At the RPBE level, Mn at the Σ11 (332)[1-10] STGB of Cu (fcc) (0.83 solute atoms per nm²) (remark: the same calculation in r2SCAN missed its lab check) shows a solute segregation energy from its most stable site in bulk Cu to the most favourable segregation site (negative for exothermic segregation) of -0.15 eV.